Calculated properties

Q: What does r²SCAN+rVV10 give for SrI2 in Pnnm (temperature: 300)?
A: The lattice thermal conductivity in its best direction at 300 K by the Boltzmann equation in r2SCAN is 0.60 W/(m K), the lattice thermal conductivity in its worst direction at 300 K by the Boltzmann equation in r2SCAN is 0.54 W/(m K), the ratio of the best direction's lattice thermal conductivity to the worst's at 300 K by the Boltzmann equation in r2SCAN is 1.11, the mean lattice thermal conductivity with one isotope of each element at 300 K by the Boltzmann equation in r2SCAN is 0.57 W/(m K), the mean width of the phonons, as a share of their frequency, in r2SCAN with dispersion forces at 300 K is 5.7 % and the share of the lattice thermal conductivity that is tunnelling between modes in r2SCAN with dispersion forces at 300 K is 16 %.